r2SCAN+rVV10 gives C6H11I3N2 (P-1) a first-neighbor distance r(C–H) of 1.08 Å, a first-neighbor distance r(C–N) of 1.33 Å, a first-neighbor distance r(H–I) of 2.92 Å and a minimum I–I interatomic distance of 2.94 Å.

r2SCAN+U predicts that KFe3F9 (Amm2) has a first-neighbor distance r(Fe–F) of 1.88 Å and a first-neighbor distance r(K–F) of 2.72 Å.

DFT-r2SCAN gives Sc3AsTe2 (C2/c) a first-neighbor distance r(Sc–As) of 2.70 Å and a first-neighbor distance r(Sc–Te) of 2.89 Å.

r2SCAN+U gives Cs2TiF5 (Pmmm) a first-neighbor distance r(Ti–F) of 1.95 Å and a first-neighbor distance r(Cs–F) of 3.12 Å.